formula & symmetry & system & theory & surface energy σ [J m-2] \\
\hline
PtGeSb & P21/c & (010) surface, 6.4 Å film & r²SCAN & 0.98 \\